[transition-state theory on r2SCAN+rVV10] Si4O5N2 glass, one N2 molecule, at one cell's bottleneck, in a ring of 6 Si, 3 N and 3 O atoms, centred 2.06 Å from the nearest atom of the undisturbed glass, closest contact N to N 2.38 Å (remark: not checked against measurements; a learned potential made the glass; uncertain by an order of magnitude or more; a real film may be far more permeable): log10 of that cell's dilute-gas permeability in mol/(m s Pa) at 25 °C = -61.6, log10 of that cell's dilute-gas permeability in mol/(m s Pa) at 200 °C = -44.7, log10 of that cell's dilute-gas permeability in mol/(m s Pa) at 400 °C = -36.0, log10 of that cell's dilute-gas permeability in mol/(m s Pa) at 900 °C = -27.2
[transition-state theory on r2SCAN+rVV10] low-density amorphous form of SiO2, one HCl molecule, at the migration bottleneck of one glass model, inside a ring with 9 Si and 9 O members, centred 2.72 Å from the nearest atom before gas insertion, tightest contact 2.71 Å from guest H to host O (remark: not checked against measurements; the glass is a bond-switching model; may hold only below about 10^5 Pa; the top is approximate, as no saddle converged; uncertain by an order of magnitude or more; a real film may be far more permeable): log10 of that cell's dilute-gas permeability in mol/(m s Pa) at 25 °C = -13.0
[transition-state theory on r2SCAN+rVV10] amorphous sp²-bonded BN, one HF molecule, at one cell's bottleneck, centred 1.84 Å from the nearest atom of the undisturbed glass, closest contact H to N 1.88 Å (remark: not checked against measurements; the glass is a bond-switching model; for the intact gas, which may also react with the glass; the gas reacts beyond the saddle; uncertain by an order of magnitude or more; a real film may be far more permeable): log10 of that cell's dilute-gas permeability in mol/(m s Pa) at 200 °C = -39.2, log10 of that cell's dilute-gas permeability in mol/(m s Pa) at 400 °C = -31.9
[transition-state theory on PBE0-D3(BJ) on r2SCAN+rVV10 geometries] OSG (SiCOH) with two methyl groups per three Si atoms (modeled as Si27C18O45H54), one triplet O2 molecule (remark: not checked against measurements; the glass is a bond-switching model; the search can miss sites where the gas takes an electron or reacts; uncertain by an order of magnitude or more; a real film may be far more permeable; in some cells what the saddle joins is unconfirmed, or the top is approximate, as no saddle converged, or the gas only turns or shifts at the saddle): base-10 logarithm of the dilute-gas permeability P in mol/(m s Pa) at 25 °C, median across 5 cells = -17.9, base-10 logarithm of the dilute-gas permeability P in mol/(m s Pa) at 200 °C, median across 5 cells = -16.6, base-10 logarithm of the dilute-gas permeability P in mol/(m s Pa) at 400 °C, median across 5 cells = -15.8